First-principles data

crystal, case, method, remark, TS C···O distance (bond cleavage) [Å], TS imaginary mode frequency with a frozen slab (absolute value) [cm⁻¹], total net Bader charge of the adsorbed species in the TS geometry [e], E_ZPE(TS) − E_ZPE(IS) [eV]
CCHC(C)O* → CCHCC* + O* on Ru(10-11), -, rev-vdW-DF2, -, 2.01, 431, -1.75, -0.07
dissociation of adsorbed HCOOH to adsorbed HCO and OH on the Rh(111) surface with CO preadsorbed at a coverage of 9.9 nm⁻², surface cell area 1.01 nm², rev-vdW-DF2, "the barrier may be too high, as the path starts above the reactants' lowest state", 2.16, 143, -0.41, -0.09
CHCHCHO* → CHCHCH* + O* on Cu(111), -, rev-vdW-DF2, -, 2.02, 312, -1.28, -0.07